Simulation summary

WTiSi₂ (Pmm2), -1% (001) biaxial strain
functional: r2SCAN
lattice constant a: 3.036 Å
lattice constant b: 3.972 Å
lattice constant c: 4.782 Å
density: 8.292 g/cm³
mean distance to the nearest neighbour: 2.590 Å
shortest distance from Ti to its first shell of neighbours: 2.608 Å

BaCaZr₂O₆ (P4/mmm)
functional: PBE
mean electron effective mass: 0.51 m_e